Q: What does DFT-PBE give for Fe3NiB2 (space group Fmm2) (remark: doubtful: it includes the strain energy of another functional's geometry)?
A: The formation enthalpy is -0.24 eV atom⁻¹.

Task: estimate the DFT-PBE result for gamma-Si2GeN4.
Answer: formation enthalpy -0.66 eV atom⁻¹

Task: estimate the PET-OMat-S (machine-learned potential) result for ordered LiTa0.5Nb0.5S3 (space group R3, no. 146).
Answer: formation enthalpy -1.02 eV atom⁻¹

Task: estimate the WC result for Ga3InC3 (space group P-6m2, no. 187) (remark: doubtful: it includes the strain energy of another functional's geometry).
Answer: formation enthalpy 0.69 eV atom⁻¹

Q: What does DFT-r2SCAN give for Ag3PtAu2 (space group C2)?
A: The formation enthalpy is -0.06 eV atom⁻¹.

Q: What does LAK give for HfS3 (space group P2_1/m, no. 11) (remark: doubtful: it includes the strain energy of another functional's geometry)?
A: The formation enthalpy is -1.39 eV atom⁻¹.

Task: estimate the SevenNet-l3i5 (machine-learned potential) result for K3SO2 (space group P3, no. 143).
Answer: formation enthalpy -1.05 eV atom⁻¹

Task: estimate the vdW-DF-cx result for MoO3-II.
Answer: formation enthalpy -2.01 eV atom⁻¹
Experiment gives MoO3 (Pnma) a formation enthalpy of -176.5 kcal/mol (291 K).

Q: What does DFT (LDA) give for ordered FeTe0.25S1.75 (space group R3, no. 146) (remark: doubtful: it includes the strain energy of another functional's geometry)?
A: The formation enthalpy is -0.71 eV atom⁻¹.

Q: What does revPBE give for In6La (space group P4/nbm, no. 125) (remark: doubtful: it includes the strain energy of another functional's geometry)?
A: The formation enthalpy is -0.22 eV atom⁻¹.

Task: estimate the SevenNet-0 (machine-learned potential) result for TaSiC2 (space group P3m1, no. 156).
Answer: formation enthalpy -0.13 eV atom⁻¹

Q: What does DFT-PBEsol give for Ir4Ni2Pd2Ge3Si5 (space group Pm)?
A: The formation enthalpy is -0.57 eV atom⁻¹.

Task: estimate the MACE-MPA-0 (machine-learned potential) result for BaAl2B2O7 (space group R32).
Answer: formation enthalpy -3.00 eV atom⁻¹

Q: What does DFT (LDA) give for chalcopyrite AlCuSe2 (space group I-42d, no. 122)?
A: The formation enthalpy is -0.62 eV atom⁻¹.

Q: What does WC give for FeB-type HfSi (remark: doubtful: it includes the strain energy of another functional's geometry)?
A: The formation enthalpy is -0.87 eV atom⁻¹.
In the lab, HfSi (Pnma) shows a formation enthalpy of -142 kJ/mol (298 K).

Q: What does PET-OMat-S (machine-learned potential) give for NiPtFe2 (space group P4/mmm, no. 123)?
A: The formation enthalpy is -0.17 eV atom⁻¹.

Task: estimate the MACE-MPA-0 (machine-learned potential) result for YLaO3 (space group P-3m1, no. 164).
Answer: formation enthalpy -3.59 eV atom⁻¹

Q: What does optB88-vdW give for ordered MgGa1.5Al0.5O4 (space group Cm, no. 8) (remark: doubtful: it includes the strain energy of another functional's geometry)?
A: The formation enthalpy is -2.57 eV atom⁻¹.

Task: estimate the DFT-PBE result for ordered Sc0.6In0.4N (space group C2/m, no. 12) (remark: doubtful: it includes the strain energy of another functional's geometry).
Answer: formation enthalpy -0.98 eV atom⁻¹

Task: estimate the DFT-PBEsol result for B11 AgZr (space group P4/nmm, no. 129).
Answer: formation enthalpy -0.15 eV atom⁻¹

Task: estimate the MACE-MPA-0+D3(BJ) (machine-learned potential) result for gamma-Ca3P2O8.
Answer: formation enthalpy -3.14 eV atom⁻¹
Measurements on Ca3P2O8 (phase not stated) find a formation enthalpy of -4120.8 kJ/mol (single crystal, 298 K).

Q: What does DFT-PBE give for BaCaPb2Ti4O12 (space group Amm2)?
A: The formation enthalpy is -2.74 eV atom⁻¹.

Q: What does PET-MAD-S 1.6 (machine-learned potential) give for Bi3V6Sb (space group R3m, no. 160)?
A: The formation enthalpy is 0.05 eV atom⁻¹.

Q: What does PET-OMat-S (machine-learned potential) give for Ga2Te5 (space group I4/m, no. 87)?
A: The formation enthalpy is -0.25 eV atom⁻¹.

Task: estimate the MACE-MPA-0 (machine-learned potential) result for ordered AlAs0.4Sb0.6 (space group I-4m2, no. 119).
Answer: formation enthalpy -0.26 eV atom⁻¹

Q: What does DFT-PBEsol give for ordered AlSb0.75As0.25 (space group P-43m, no. 215)?
A: The formation enthalpy is -0.17 eV atom⁻¹.

Task: estimate the MACE-MPA-0 (machine-learned potential) result for SnNbS2Se2 (space group Pm, no. 6) (remark: doubtful: it includes the strain energy of another functional's geometry).
Answer: formation enthalpy -0.57 eV atom⁻¹

Q: What does PET-OMat-S (machine-learned potential) give for ordered Rb0.5K0.5Ba0.5Sr2.5 (space group Amm2, no. 38)?
A: The formation enthalpy is 0.11 eV atom⁻¹.

Task: estimate the MACE-MPA-0 (machine-learned potential) result for BN (space group Fmm2, no. 42) (remark: doubtful: it includes the strain energy of another functional's geometry).
Answer: formation enthalpy -1.33 eV atom⁻¹
When BN (hexagonal, P63/mmc) is measured, the formation enthalpy is -60.7 kcal/mol (298 K, combustion calorimetry).

Q: What does rSCAN give for Y2AsPO8 (space group I-4m2, no. 119) (remark: doubtful: it includes the strain energy of another functional's geometry)?
A: The formation enthalpy is -2.94 eV atom⁻¹.

Q: What does DFT-PBEsol give for SnWS2Te2 (space group Imm2, no. 44)?
A: The formation enthalpy is -0.27 eV atom⁻¹.

Q: What does r2SCAN+rVV10 give for ordered MgSi0.5Ge0.5O3 (space group R3, no. 146) (remark: doubtful: it includes the strain energy of another functional's geometry)?
A: The formation enthalpy is -2.75 eV atom⁻¹.